Simulation summary

* Sr8Cu2Au (space group C2/m): DFT-r2SCAN N_4d(EF) of Sr in states/(eV·Sr atom) 0.69, N_3d(EF) of Cu in states/(eV·Cu atom) 0.033, N_5d(EF) of Au in states/(eV·Au atom) 0.025
* tetragonal Ni5MnP (space group No. 123): DFT-r2SCAN atomic volume 11.4 A^3/atom
* tetragonal ZnCoCa2C (space group No. 123): DFT-r2SCAN total magnetic moment per atom 0.00 μB per atom
* orthorhombic Ni13Ho4C4 (space group No. 65): DFT-r2SCAN atomic volume 12.5 A^3/atom
* orthorhombic Co5Fe3 (space group No. 38): DFT-r2SCAN N_3d(EF) of Fe in states/(eV·Fe atom) 0.46, N_3d(EF) of Co in states/(eV·Co atom) 0.63
* orthorhombic Au2CaGe (space group No. 62): DFT-HSE06 theoretical bandgap 0.00 eV
* monoclinic CrTl2K2Cl6 (space group No. 12): r²SCAN+U+rVV10 ΔHf -1.56 eV/atom
* SrPd3As2 (space group C2/m): DFT-r2SCAN L* value 72, a* (CIELAB colour) 2, b* value 5, CIELAB chroma C* 5
* Mg5In5Ga2 (space group C2/m): DFT-r2SCAN interband ε2 at 0.5 eV 206, interband ε2 at 0.75 eV 117, interband ε2 at 1 eV 73, interband ε2 at 1.25 eV 54, interband ε2 at 1.5 eV 39, interband ε2 at 2 eV 19
* Nb3WMn8 (space group P3m1): DFT-r2SCAN maximum integrated spin magnetization within an atomic sphere 2.95 μB
* monoclinic V2Hf2C3 (space group No. 12): DFT-r2SCAN interband ε2 at 0.5 eV 36, interband ε2 at 0.75 eV 38, interband ε2 at 1 eV 33, interband ε2 at 1.25 eV 26, interband ε2 at 1.5 eV 22, interband ε2 at 2 eV 17
* tetragonal WCs4F10 (space group No. 79): DFT-r2SCAN E_hull 0.0 meV/atom, atomisation energy per atom 4.27 eV/atom, crystal density 4.33 g/cc, formation energy E_f calculated with spin–orbit coupling (SOC) -2.971 eV/atom